Computed values

We ran r²SCAN on ZrRhGe (Pnma, #62) (DFT-r2SCAN optimised structure, b0 < a0 < c0) and found that its ρ₀λ product along a (constant mean free path approximation) is 23.4 ×10⁻¹⁶ Ω m², its b-axis ρ₀λ figure of merit in the constant-mean-free-path approximation is 15.2 ×10⁻¹⁶ Ω m², its ρ₀λ product along c (constant mean free path approximation) is 14.8 ×10⁻¹⁶ Ω m² and its ρλ (constant λ, from direction-averaged σ) is 17.0 ×10⁻¹⁶ Ω m².

When TaNi3 (Pmmn, #59) (r²SCAN geometry, a < c < b setting) is calculated with r²SCAN + spin-orbit coupling, the ρ₀λ product along a (constant mean free path approximation) is 13.1 ×10⁻¹⁶ Ω m², the b-axis ρ₀λ figure of merit in the constant-mean-free-path approximation is 10.4 ×10⁻¹⁶ Ω m², the ρ₀λ product along c (constant mean free path approximation) is 26.4 ×10⁻¹⁶ Ω m² and the ρλ (constant λ, from direction-averaged σ) is 14.2 ×10⁻¹⁶ Ω m².

When Ca2Ni3Ge2 (Pmma, #51) (r2SCAN-relaxed structure, b < c < a) is calculated with LAK, the ρ₀λ product along a (constant mean free path approximation) is 17.7 ×10⁻¹⁶ Ω m², the b-axis ρ₀λ figure of merit in the constant-mean-free-path approximation is 12.9 ×10⁻¹⁶ Ω m², the ρ₀λ product along c (constant mean free path approximation) is 79.3 ×10⁻¹⁶ Ω m² and the ρλ (constant λ, from direction-averaged σ) is 20.5 ×10⁻¹⁶ Ω m².

When C49 TiSi2 (Cmcm) (r2SCAN structure, axes a < c < b) is calculated with r²SCAN, the ρ₀λ product along a (constant mean free path approximation) is 18.8 ×10⁻¹⁶ Ω m², the b-axis ρ₀λ figure of merit in the constant-mean-free-path approximation is 42.2 ×10⁻¹⁶ Ω m², the ρ₀λ product along c (constant mean free path approximation) is 18.1 ×10⁻¹⁶ Ω m² and the ρλ (constant λ, from direction-averaged σ) is 22.7 ×10⁻¹⁶ Ω m².

We ran r²SCAN on HgPt2Se3 (P-3m1, #164) (at the r2SCAN equilibrium geometry) and found that its ρ₀λ product along a (constant mean free path approximation) is 71.9 ×10⁻¹⁶ Ω m², its ρ₀λ product along c (constant mean free path approximation) is 121 ×10⁻¹⁶ Ω m² and its ρλ (constant λ, from direction-averaged σ) is 83.1 ×10⁻¹⁶ Ω m².

When HfOsSi (P-62m, #189) is calculated with HSE06 (remark: not checked against measurements; the lattice has imaginary phonons at 295 K in one or more functionals), the ρ₀λ product along a (constant mean free path approximation) is 39.0 ×10⁻¹⁶ Ω m², the ρ₀λ product along c (constant mean free path approximation) is 7.01 ×10⁻¹⁶ Ω m² and the (ρ₀λ)_avg, average over transport directions, constant mean free path is 15.5 ×10⁻¹⁶ Ω m².

We ran HSE06 on CaGe (Cmcm, #63) (structure optimized with r2SCAN, axes chosen so that b > a > c) and found that its ρ₀λ product along a (constant mean free path approximation) is 32.3 ×10⁻¹⁶ Ω m², its b-axis ρ₀λ figure of merit in the constant-mean-free-path approximation is 54.5 ×10⁻¹⁶ Ω m², its ρ₀λ product along c (constant mean free path approximation) is 21.4 ×10⁻¹⁶ Ω m² and its ρλ (constant λ, from direction-averaged σ) is 31.2 ×10⁻¹⁶ Ω m².

We ran HSE06 on Lu3Ni2Ge3 (Cmcm, #63) (r2SCAN-optimized geometry with lattice parameters a < b < c) and found that its ρ₀λ product along a (constant mean free path approximation) is 21.1 ×10⁻¹⁶ Ω m², its b-axis ρ₀λ figure of merit in the constant-mean-free-path approximation is 33.1 ×10⁻¹⁶ Ω m², its ρ₀λ product along c (constant mean free path approximation) is 41.8 ×10⁻¹⁶ Ω m² and its ρλ (constant λ, from direction-averaged σ) is 29.6 ×10⁻¹⁶ Ω m².